{"formula": "orthorhombic MnCrGa", "sg": "No. 42", "xc": "TPSS", "remark": "doubtful: it includes the strain energy of another functional's geometry", "energy of mixing from Mn2Ga and Cr2Ga in the I4/mmm structure [meV/atom]": -27.06}